Calculated properties

| Compound | Space group | Method | Volume per atom [Å3/atom] |
|---|---|---|---|
| Zr3Ga | Pm-3m | DFT (r2SCAN) | 20.5 |
| Li2CaIn | Fm-3m, cubic | DFT (r2SCAN) | 22.1 |